First-principles data

With SevenNet-l3i5+D3(BJ) (machine-learned potential), we obtain for KNaHI (space group P4mm) a formation energy of -0.84 eV per atom.
Calculations on Au₂NdSi₂ (space group I4/mmm) with PBEsol (remark: not the ground state) yield a formation energy of -0.68 eV per atom.
Calculations on AlLa₂O₆Sc (space group P4/mmm) with r2SCAN (remark: doubtful: it includes the strain energy of another functional's geometry) yield a formation energy of -3.62 eV per atom.
Calculations on HgSSeZn (space group R3m) with AM05 (remark: doubtful: it includes the strain energy of another functional's geometry) yield a formation energy of -0.39 eV per atom.
Calculations on Cu₃S₂ (space group P4mm) with PET-OMAD-S (machine-learned potential) yield a formation energy of -0.16 eV per atom.
Calculations on BiFS₂Sr (space group P4/nmm) with r2SCAN (remark: doubtful: it includes the strain energy of another functional's geometry) yield a formation energy of -2.00 eV per atom.
Calculations on La2Au4AgIn (space group R-3m) with LAK (remark: doubtful: it includes the strain energy of another functional's geometry) yield a formation energy of -0.72 eV per atom.
With PET-OMat-S (machine-learned potential), we obtain for ordered Si₀.₂₅Ge₀.₇₅ (space group P4̄m2) a formation energy of 0.02 eV per atom.
With PET-OMAD-S (machine-learned potential), we obtain for W3NbSi8 (space group P2/m) a formation energy of -0.48 eV per atom.
With MACE-MPA-0 (machine-learned potential), we obtain for Cd₂MgO₆Zn₃ (space group Cm) a formation energy of -1.60 eV per atom.
Calculations on CoNiPt₂Si₄ (space group Pm) with PET-OMat-S (machine-learned potential) yield a formation energy of -0.58 eV per atom.
With PET-OMat-S (machine-learned potential), we obtain for Al₂GaIn₃N₆ (space group Cm) a formation energy of -0.45 eV per atom.
Calculations on Al₂Ga₃N₂Sb₃ (space group Imm2) with PBE+D3 yield a formation energy of -0.13 eV per atom.
With PBEsol, we obtain for zinc chloride (ZnCl₂) (space group Pnnm) a formation energy of -1.09 eV per atom. Experiment gives ZnCl2 (phase not stated) a formation enthalpy of -415.05 kJ/mol (298.15 K).
With vdW-DF-cx, we obtain for Al₃Cu₂ (space group P3̄m1) (remark: doubtful: it includes the strain energy of another functional's geometry) a formation energy of -0.13 eV per atom.
Calculations on B₂CoGeO₆ (space group R3̄) with PBE+U yield a formation energy of -2.30 eV per atom.
Calculations on LaMnPS (space group P4/nmm) with MACE-MPA-0 (machine-learned potential) (remark: doubtful: it relaxed to a cell whose proportions differ from the given one's by over 8%) yield a formation energy of -1.08 eV per atom.
Calculations on fluorite-type PtGa2 (space group Fm-3m) with PBEsol yield a formation energy of -0.58 eV per atom.
Calculations on ordered Sb₀.₅P₁.₅In (space group P6̄m2) with PBE yield a formation energy of 0.14 eV per atom.
Calculations on Pb₇S₅Te₂ (space group C2/m) with r2SCAN+rVV10 (remark: doubtful: it includes the strain energy of another functional's geometry) yield a formation energy of -0.63 eV per atom.
Calculations on ordered Sn₀.₃Si₀.₇ (space group R3m) with PET-OMAD-S (machine-learned potential) yield a formation energy of 0.12 eV per atom.
With PBEsol, we obtain for C₂TaZr (space group P4/mmm) a formation energy of -0.82 eV per atom.
Calculations on Co₂RhTa (space group P4/mmm) with revPBE yield a formation energy of -0.32 eV per atom.
With SevenNet-l3i5 (machine-learned potential), we obtain for MoRu (space group P3̄m1) a formation energy of 0.24 eV per atom.
With PBE+D3(BJ), we obtain for ordered SnS₀.₅Se₁.₅ (space group P3m1) a formation energy of -0.40 eV per atom.
Calculations on LiSbTe₂ (space group Fd3̄m) with PBEsol yield a formation energy of -0.45 eV per atom.
Calculations on magnesium silicon nitride (MgSiN₂) (space group P6̄m2) with revTPSS (remark: doubtful: it includes the strain energy of another functional's geometry) yield a formation energy of 0.46 eV per atom.
Calculations on NiSnTm (space group Pnma) with PBE yield a formation energy of -0.67 eV per atom.
With PET-MAD-S 1.6 (machine-learned potential), we obtain for lithium gallium telluride (LiGaTe₂) (space group P4/mmm) a formation energy of -0.29 eV per atom.
With revTPSS, we obtain for γ-germanium nitride (remark: doubtful: it includes the strain energy of another functional's geometry) a formation energy of 0.00 eV per atom. When Ge3N4 (phase not stated) is measured, the formation enthalpy is -61.9 kJ/mol (298 K).
With PBEsol, we obtain for TaSi3C4 (space group P3m1) (remark: doubtful: it includes the strain energy of another functional's geometry) a formation energy of -0.12 eV per atom.
Calculations on ordered Cd₀.₂₅Zn₀.₇₅O (space group P3m1) with PBE (remark: doubtful: it includes the strain energy of another functional's geometry) yield a formation energy of -1.44 eV per atom.